First-principles data

GGA-PBE run on Sb2Te3 [Immm], (100) surface, 6.5 Å film (remark: doubtful: it includes the strain energy of another functional's geometry) finished: surface energy γ = 0.22 J/m^2
PBE+D3(BJ) run on AgLiTe [F-43m], (110)-oriented surface, 11.5-Å-thick slab (remark: doubtful: it includes the strain energy of another functional's geometry) finished: surface energy γ = 0.52 J/m^2
r²SCAN run on AgAu [P4/mmm], (101)-oriented surface, 14.1-Å-thick slab (remark: doubtful: it includes the strain energy of another functional's geometry) finished: surface energy γ = 0.89 J/m^2
WC run on PtSn4 [Ccce], (001) surface, 6.5 Å film (remark: doubtful: it includes the strain energy of another functional's geometry) finished: surface energy γ = 0.82 J/m^2
vdW-DF-cx run on HfN2Zr [C2/m], (010)-oriented surface, 7.9-Å-thick slab (remark: doubtful: it includes the strain energy of another functional's geometry) finished: surface energy γ = 2.96 J/m^2
GGA-PBE run on CHfN2Nb2 [Immm], (001)-oriented surface, 9.4-Å-thick slab (remark: doubtful: it includes the strain energy of another functional's geometry) finished: surface energy γ = 1.96 J/m^2
DFT-LDA run on ferroelectric LiTaO3 [R3c], (11-20) surface, 5.1 Å film finished: surface energy γ = 1.37 J/m^2
GGA-PBE run on Cd2MgSeTe2 [Cm], (010)-oriented surface, 4.5-Å-thick slab (remark: doubtful: it includes the strain energy of another functional's geometry) finished: surface energy γ = 0.21 J/m^2
GGA-PBE run on SrZrO2 [R3m], (11-20) surface, 5.4 Å film (remark: doubtful: it includes the strain energy of another functional's geometry) finished: surface energy γ = 0.57 J/m^2
GGA-PBE run on TiCo2Al [P4/mmm], (110) surface, 8.3 Å film finished: surface energy γ = 1.81 J/m^2
MACE-MPA-0 (machine-learned potential) run on GaAlO3 [R-3], (11-20) surface, 4.9 Å film finished: surface energy γ = 1.48 J/m^2
GGA-PBE run on C5SiTa6 [C2/m], (100)-oriented surface, 9.7-Å-thick slab finished: surface energy γ = 3.13 J/m^2
GGA-PBEsol run on AgInTe2 [P-421m], (100)-oriented surface, 7.3-Å-thick slab (remark: doubtful: it includes the strain energy of another functional's geometry) finished: surface energy γ = 0.17 J/m^2
GGA-PBEsol run on LiFeAs [P4/nmm], (100) surface, 7.5 Å film (remark: doubtful) finished: surface energy γ = 1.61 J/m^2
rSCAN run on face-centered cubic aluminium, (110)-oriented surface, 17.0-Å-thick slab (remark: doubtful: it includes the strain energy of another functional's geometry) finished: surface energy γ = 1.10 J/m^2 [observed: Al (fcc, Fm-3m): mean surface energy = 1.169 J/m² (polycrystal, ultrasonic measurement)]
PET-MAD-S 1.6 (machine-learned potential) run on Al3As2Sb [P3m1], (11-20)-oriented surface, 4.2-Å-thick slab finished: surface energy γ = 0.59 J/m^2
GGA-PBEsol run on Al12W [Im-3], (001)-oriented surface, 11.3-Å-thick slab finished: surface energy γ = 1.36 J/m^2
GGA-PBE run on platinum dialuminide [I4/mcm], (100)-oriented surface, 15.2-Å-thick slab finished: surface energy γ = 1.37 J/m^2
GGA-PBEsol run on HfZrO4 [Cmmm], (100) surface, 10.2 Å film finished: surface energy γ = 1.21 J/m^2
PET-OMAD-S (machine-learned potential) run on rutile tin(IV) oxide, (100)-oriented surface, 9.5-Å-thick slab finished: surface energy γ = 1.29 J/m^2
r²SCAN run on beta-molybdenum monoboride, (001)-oriented surface, 10.7-Å-thick slab finished: surface energy γ = 3.57 J/m^2
LDA+SOC run on α-germanium(II) telluride [R3m], (11-20)-oriented surface, 12.5-Å-thick slab (remark: doubtful: it includes the strain energy of another functional's geometry) finished: surface energy γ = 0.42 J/m^2
GGA-PBEsol run on Mg2Sc [P63/mmc], (10-10) surface, 8.3 Å film finished: surface energy γ = 0.92 J/m^2
GGA-PBEsol run on KCuMnS2 [I-4m2], (100) surface, 3.9 Å film finished: surface energy γ = 0.52 J/m^2
SevenNet-l3i5 (machine-learned potential) run on FeMnTe2 [P-3m1], (10-10)-oriented surface, 3.6-Å-thick slab finished: surface energy γ = 0.42 J/m^2
GGA-PBEsol run on AlCu [R-3m], (11-20)-oriented surface, 6.9-Å-thick slab finished: surface energy γ = 1.31 J/m^2
GGA-PBEsol run on Sc3In2N5 [Immm], (010) surface, 4.5 Å film finished: surface energy γ = 1.07 J/m^2
DFT-LDA run on CCrNTi [P4/mmm], (110)-oriented surface, 4.2-Å-thick slab (remark: doubtful) finished: surface energy γ = 1.44 J/m^2
PET-OMAD-S (machine-learned potential) run on Ag2Sc [I4/mmm], (100)-oriented surface, 7.1-Å-thick slab finished: surface energy γ = 1.61 J/m^2
DFT-LDA run on AlGa2B3N6 [Cm], (010) surface, 4.3 Å film (remark: doubtful: it includes the strain energy of another functional's geometry) finished: surface energy γ = 1.67 J/m^2
LDA (VWN) run on SrCd [Pm-3m], (110) surface, 16.9 Å film (remark: doubtful: it includes the strain energy of another functional's geometry) finished: surface energy γ = 0.65 J/m^2
MACE-MPA-0+D3(BJ) (machine-learned potential) run on O6SnSr2Zr [I4/m], (100)-oriented surface, 11.6-Å-thick slab finished: surface energy γ = 1.40 J/m^2